First-principles data

- SiMe3Cl adsorbed on α-cristobalite SiO2(101) with 4.9 Cl per nm², coverage 0.61 per nm², intact: r2SCAN+rVV10 substrate deformation energy E$_{def}$,sub 0.03 eV, E(adsorbate in adsorbed geometry) − E(relaxed free adsorbate) 0.00 eV, adsorbate-surface interaction energy E$_{int}$ at the adsorbed geometry -0.36 eV, nonlocal dispersion contribution to the adsorption energy -0.29 eV
- CH$_3$CH(CH$_2$)CH$_3$* → CH$_3$C(CH$_2$)CH$_3$* + H* on Al-terminated θ-CuAl$_2$(001) with 8.2 N/nm² preadsorbed, 1.46 nm² cell: harmonic transition-state theory on rev-vdW-DF2 (remark: this method missed its lab check on clean surfaces' barriers; the surface itself rearranges; the layer rearranges into a higher form than its reference, and a lower one may exist; the layer rearranges into a lower form than its reference; the layer has a lower arrangement that the search missed; the search may have missed a lower arrangement of the layer; may include a further rebuilding of the surface) log10(k$_{rev}$/s⁻¹) at 300 °C, per site at unit coverages 4.4
- Si–O bond-breaking reaction with two HF in aqueous etching of SiO$_2$, modeled by the Si(OSiH$_3$)(OH)F-OSiH$_3$ cluster, 3 further explicit waters, etchant at 1 mol/L, its parts already together, associative path: r2SCAN-D4/SMD//B3LYP-D4 (remark: this method missed its lab check) ΔG of the product complex vs. separated reactants (25 °C) 6.5 kJ/mol
- free-standing single layer of 1T-ZrS$_2$ with one adsorbed antimony atom: dielectric-dependent range-separated hybrid r2SCAN (remark: such values missed their lab check) (0/-1) acceptor level above the valence band 2.30 eV, (0/-1) acceptor level below the conduction band 0.56 eV, (0/-1) charge transition level relative to the vacuum level -5.21 eV
- clean W(110), Si atom (in SiH2; bonded to 2 H, and to 3 W of the surface) of reacted SiH3Cl (split into SiH3 (on W) and Cl (on W)), coverage 0.88 per nm²: PBEsol ΔSCF on r2SCAN+rVV10 geometries (remark: not checked against measurements; other products may be lower) vacuum-referenced Si 2p3/2 BE shift (adsorbate-free substrate's work function added) from the gas-phase SiH$_3$Cl value for Si with bonds to 3 H and Cl -3.21 eV
- Si(100)-(2×1) surface with all dimers doubly occupied by Br (one per dimer atom), one impact of a neutral 15 eV Ar atom, incident along the normal, aimed at a point 0.1 Å from the middle of the widest gap between the top atoms, on a line that passes 1.90 Å from Si 1.2 Å below the top and 0.15 Å from Si 2.5 Å below the top, slab at 0 K, depths below the host's highest atom, negative above it: r2SCAN molecular dynamics (remark: the total energy wasn't well conserved; one trajectory, not a mean) projectile's kinetic energy 781.5 fs into the simulation 0.55 eV
- reaction RuCp2* → Ru(cyclo[CCHCHCHCH])(Cp)* + H* on Ru/Si-terminated CsCl-type RuSi(110): rev-vdW-DF2 (remark: this method missed its lab check; the barrier may be too low, as DFT didn't follow the whole path) transition-state energy referenced to the vapour-phase reactant -0.25 eV
- tungsten carbide in P$\bar{6}$m2, $\mathrm{Sb_{C}}$, rich limits set by the pure elements or spontaneous vacancies, ignoring other compounds: PBEsol on r2SCAN geometries (remark: not checked against measurements) heat of solution of bulk antimony at the W-rich limit 8.16 eV, heat of solution of bulk antimony at the C-rich limit 8.65 eV
- zinc-blende GeSi in F$\bar{4}$3m, $\mathrm{Au_{i}}$, ordered model, charge +1, no free-carrier scattering, 1e20 defects/cm³, 300 K, relaxation-time approximation: PBEsol (partly with r2SCAN force constants) + T-matrix and Boltzmann transport (remark: the same calculation in r2SCAN missed its lab check on dopants that give free carriers; may not be converged in the phonon mesh; the real, disordered material conducts heat much less well; rough, as an atom is too loosely held to be harmonic) phonon frequency at 50% cumulative lattice thermal conductivity 2.0 THz, Λ$_{ph}$ at 50% cumulative κ$_{ph}$ 74 nm
- Y-for-Ni substitution in amorphous Ni$_{60}$Nb$_{40}$, mean over sites: PBEsol on r2SCAN geometries (remark: not checked against measurements; a learned potential made the glass; only 2 sites gave a value) substitution energy with bulk Y and bulk Ni as reference states 1.88 eV
- indium zinc oxide (amorphous, 1 In per 2 Zn), Zn atom (bonded to 4 O; 3.98 Å from the defect) at interstitial H (charge -1; as H on metal; nearest metals Zn at 1.6 Å, Zn at 1.7 Å, In at 2.8 Å, Zn at 2.8 Å and Zn at 3.3 Å): r²SCAN (remark: not checked against measurements; a learned potential made the glass; usually not the lowest form at this charge; without the cell's charged background, about 0.2 eV higher per unit of positive charge; with the core hole its sign may differ) initial-state Zn 1s core-level binding energy shift relative to the Zn average in the defect-free film 0.07 eV, defect-induced initial-state shift in the Zn 1s binding energy of the same atom -0.02 eV
- TiN(111), with a full layer of NH in the places of the next N, F atom (bonded to B; accepting an H bond from N; one of 3 alike) of intact adsorbed BF3, coverage 1.08 per nm²: RPBE ΔSCF on r2SCAN+rVV10 geometries (remark: not checked against measurements; an idealized termination) F 1s binding energy shift relative to F bonded to B in gas-phase BF$_3$ (work function of the adsorbate-free surface added) -6.63 eV
- gaseous WCp2H2, name: bis(cyclopentadienyl)dihydridotungsten: binary-encounter-Bethe (BEB) theory on G0W0 levels//ωB97X-D3(BJ) (remark: not checked against measurements) electron-impact TICS at 50 eV 31.8 Å², electron-impact TICS at 70 eV 32.8 Å², electron-impact TICS at 100 eV 31.3 Å², electron-impact TICS at 200 eV 24.3 Å², electron-impact TICS at 500 eV 14.0 Å², electron-impact TICS at 1000 eV 8.43 Å²
- a free-standing (100) film of 6 cation layers cut from polar orthorhombic (Pca21) HfO2, polar axis c, 1×2 cell, bare, doped with 1 Be for Hf and 1 O vacancy per 51 Å² cell, dopants in the second cation layer: r2SCAN on r2SCAN+rVV10 geometries (remark: not checked against measurements) solution energy per beryllium atom from wurtzite BeO, releasing monoclinic HfO$_2$ 1.444 eV per Be, vacuum-level step change ΔΔE_vac (doped minus undoped, dopant side minus opposite side) 0.18 eV
- missing oxygen atom with 2 added hydrogen atoms near the interface of SiO$_2$ with the polar faces of GaN, 2.5 Å into the amorphous SiO2 from interface 1, the Ga face, (0001), of GaN against SiO2: HISS (remark: one site in one model; the passivant doesn't stay bonded at the defect; the defect moves or rebonds away from this site; the same calculation in HSE06 missed its lab check) ε(+4/+2) − E$_{VBM}$, GaN 1.78 eV
- the aqueous cleavage of the Si-H bond of SiH3-H by acid hydrolysis with H3O⁺, 3 further explicit waters, etchant at 1 mol/L, direct path with no adduct: r2SCAN-D4/SMD//B3LYP-D4 (remark: this method missed its lab check; probably too high, as the hydronium must stay beside the bond) largest free energy barrier at 25 °C measured from the reactants or any preceding minimum 116.9 kJ/mol, log10(k$_{Eyring}$/s⁻¹) per bond at 25 °C with 1 mol/L etchant -7.7
- CH$_3$CH$_2$I* → C$_2$H$_5$* + I* on EtCp-precovered Rh(111) (1.9 EtCp/nm²), 1.57 nm² cell: optB88-vdW//rev-vdW-DF2 (remark: the same calculation in rev-vdW-DF2 missed its lab check on clean surfaces' barriers) energy barrier for the surface reaction from the adsorbed initial state 0.36 eV, reverse reaction barrier with respect to separately adsorbed products 1.59 eV
- PtAl in P2$_1$3, free-standing (100) nanofilm (thickness 4.88 nm), 40 atomic layers, both faces Al/Pt-terminated and cut 0.92 Å above the next Al/Pt layer, 300 K, current along the more conductive in-plane <100> axis, by projection on atomic spheres: r²SCAN layer-resolved ballistic conductance fraction (layer 7 from the top, mixed Al–Pt plane) 1.9 %, layer-resolved ballistic conductance fraction (layer 8 from the top, mixed Al–Pt plane) 1.9 %, layer-resolved ballistic conductance fraction (layer 9 from the top, mixed Al–Pt plane) 1.7 %, layer-resolved ballistic conductance fraction (layer 10 from the top, mixed Al–Pt plane) 1.9 %, layer-resolved ballistic conductance fraction (layer 11 from the top, mixed Al–Pt plane) 1.8 %, layer-resolved ballistic conductance fraction (layer 12 from the top, mixed Al–Pt plane) 1.9 %
- hexagonal boron nitride, $\mathrm{Si_{B}}$–$\mathrm{V_{B}}$, at the measured lattice, charge -3, spin 1/2, about C1 symmetry, nucleus: N with 2 B at 1.41 to 1.45 Å and 1 Si at 1.71 Å, 1.71 Å from the atom with the most spin: r2SCAN on HSE06 geometries (remark: the sign means little, as η is near 1) ¹⁴N nuclear quadrupole coupling constant -0.46 MHz
- (01$\bar{1}$2) InF$_3$, ligand transfer F* + SnCl4 → Cl* + SnFCl3, which hands Cl to a top In atom (originally bonded to 6 F), 1.17 nm² cell: rev-vdW-DF2//r2SCAN+rVV10 (remark: r2SCAN+rVV10 missed its lab check on barriers; a higher saddle may lie on the way; a lower path may exist; a more strongly bound state lies off this path; the barrier may be largely the molecule's release from another site; the saddle may be that of another motion) overall energy barrier, desorption included (largest energy rise from any state to any later state) 1.18 eV
- indium zinc oxide (amorphous, 2 In per 1 Zn), O atom (neighbours Zn at 2.13 Å (which has 4 O), In at 2.16 Å (6 O), In at 2.16 Å (5 O), In at 2.24 Å (6 O); 1.73 Å from the defect) at an O vacancy (charge +2; the missing O was bonded to 3 In and 1 Zn; nearest metals Zn at 2.0 Å, In at 2.4 Å, In at 2.5 Å, In at 2.6 Å and In at 3.3 Å): r2SCAN with half a core hole (remark: such values missed their lab check; a learned potential made the glass) oxygen K-edge absorption threshold shift ΔE relative to the same atom in the absence of the defect 0.18 eV, O K-edge XAS spectral centroid relative to that of the same atom in the absence of the defect -0.51 eV
- wurtzite aluminum nitride, $\mathrm{Ga_{Al}}$–$\mathrm{V_{Al}}$, charge -3: r²SCAN (remark: such values missed their lab check) N 1s binding energy shift relative to defect-free bulk in the initial-state approximation (single atom 1.3 Å from the defect centre) -2.62 eV, N 1s binding energy shift relative to defect-free bulk in the initial-state approximation (single atom 2.1 Å from the defect centre) -1.26 eV, initial-state N 1s core-level shift (CLS) in binding energy vs. pristine bulk, mean over 2 atoms 2.6 Å from the defect centre -2.94 eV, initial-state N 1s core-level shift (CLS) in binding energy vs. pristine bulk, mean over 2 atoms 3.1 Å from the defect centre -1.12 eV, N 1s binding energy shift relative to defect-free bulk in the initial-state approximation (single atom 3.7 Å from the defect centre) -2.50 eV
- hafnium oxide in Pca2$_1$, $\mathrm{F_{O}}$–$\mathrm{Sr_{Hf}}$, charge 0, spin 1/2, on the O site with 3 Hf at a mean 2.10 Å, about C1 symmetry, nucleus: Hf with 7 O at 2.01 to 2.33 Å, 2.08 Å from the atom with the most spin: r2SCAN on HSE06 geometries (remark: this charge is never the stable one; the electron may be partly the host's own; the isotropic part lacks core polarization) isotropic hyperfine coupling constant of ¹⁷⁷Hf -21.4 MHz, axial part (A∥ − A$_{iso}$)/2 of the ¹⁷⁷Hf hyperfine tensor -0.86 MHz
- the reaction Ni(CH2CHCH2)(Cp)* → Ni(CH2CHCH2)* + (Cp)* on Ni/Si-terminated NiSi(111) precovered with 1.7 CH2CHCH2 per nm², 1.16 nm² cell: RPBE//rev-vdW-DF2 (remark: no saddle, and the path may rise further) top of the proposed energy profile, referenced to the adsorbed reactant 0.43 eV, maximum energy along the proposed reaction path, relative to the gas-phase reactant 0.16 eV
- zirconium in P6$_3$/mmc, substitutional Ru on the Zr site at a prismatic ⟨a⟩ edge dislocation, Burgers vector 1/3⟨11-20⟩, line along [0001], glide plane (1-100), one defect per 10.2 Å of line: GGA-PBEsol bulk value of the shortest Ru bond length 2.66 Å, Löwdin partial charge of Ru in bulk material 0.07 e
- hexagonal lanthanum oxide, $\mathrm{Al_{La}}$–$\mathrm{V_{O}}$, charge -1, spin 1/2, on the O site with 4 La at a mean 2.39 Å, about Cs symmetry, nucleus: La with 6 O at 2.35 to 2.86 Å, 3.83 Å from the atom with the most spin: r2SCAN on HSE06 geometries (remark: hardly checked against measurements for such a metal; the orbital term is left out, and may be large; the isotropic part lacks core polarization) isotropic part of the ¹³⁹La hyperfine tensor 133 MHz, lanthanum-139 axial hyperfine parameter b (with A∥ = a + 2b) 5.53 MHz
- osmium monosilicide in Pm$\bar{3}$m, free-standing (110) nanofilm (thickness 0.21 nm), 1 atomic layer: PBEsol on rescaled r2SCAN geometries largest atomic moment, m$_{max}$ 0.64 Bohr magnetons, minimum local magnetic moment (negative if antiparallel to the largest) -0.02 Bohr magnetons, sum of local magnetic moments per 2-atom cell 0.62 Bohr magnetons
- β-Si$_3$N$_4$(0001) with respective NH$_2$ and NH surface densities of 6.0 and 6.0 nm⁻², reaction N-SiH(NMe2)2* + NH3 + NH3 → N-SiH(NH2)(NMe2)* + HNMe2 + NH3 (co-reactant's ligand exchange; following N-H* + SiH(NMe2)3 → N-SiH(NMe2)2* + HNMe2; the grafted Si is bonded to one NH of the surface), 1.50 nm² cell: RPBE//r2SCAN+rVV10 (remark: not checked against measurements) coadsorption energy of the two molecules before reaction (negative when bound) 0.00 eV, overall reaction energy ΔE (isolated reactants → isolated products) -0.07 eV, overall reaction energy at the most favourable site found (isolated reactants → isolated products) -0.31 eV, energy of reaction with all products still adsorbed, relative to the isolated reactants 0.00 eV, combined desorption energy of both gaseous products -0.07 eV
- zirconium disilicide in Cmcm, free-standing (110) nanofilm (thickness 1.91 nm), 32 atomic layers, both faces Si-terminated and cut 0.37 Å above the next Si layer, 300 K, current along [001]: r²SCAN (remark: not checked against measurements) G$_{ball}$/W 5.64 G₀/nm, ballistic conductance normalised to cross-sectional area 0.229 ×10¹⁵ S/m², per-area ballistic conductance ratio (G/A)/(G/A)_bulk 0.611, (σ/τ)/(σ/τ)_bulk at equal constant τ 0.328
- Pbcn Hf$_{0.5}$Zr$_{0.5}$O$_2$ (111) slab in vacuum (5 cation layers), indexed on a 4.9 × 5.7 × 5.2 Å cell, Hf and Zr in alternate planes, with 2 × (O replaced by 2 F) on each face per 48 Å² cell: r2SCAN+rVV10 (remark: not checked against measurements; the k-mesh can miss a band edge) ionisation energy I measured to the upper of the slab's two vacuum levels 9.02 eV, lower of the two faces' vacuum levels minus the valence band edge energy 8.96 eV, higher-vacuum-level-side electron affinity 3.96 eV, electron affinity (E$_{vac}$ − E$_C$), lower-E$_{vac}$ surface 3.90 eV, calculated E$_{gap}$ (counting any surface states) 5.06 eV
- clean Cu(111), Bi atom (bonded to 3 Cu of the surface) of reacted BiCl3 (split into Bi (on Cu) and 3 × Cl (on Cu)), coverage 1.14 per nm²: RPBE ΔSCF on r2SCAN+rVV10 geometries (remark: its lab check passed, but had no case like this; its calibration, in a metal, may not carry over; other products may be lower) E$_B$(Bi 4f7/2) (E$_F$ = 0, calibrated to one experimental line) 156.37 eV
- (CH$_3$)$_3$CNH$_2$* → CH$_3$C(CH$_2$)(CH$_3$)NH$_2$* + H* on EtCp-precovered Mo(110) (2.3 EtCp/nm²), 1.75 nm² cell: r2SCAN+rVV10//rev-vdW-DF2 (remark: the same calculation in rev-vdW-DF2 missed its lab check on clean surfaces' barriers; any barrier to entering the layer is left out) transition-state energy referenced to the vapour-phase reactant -0.08 eV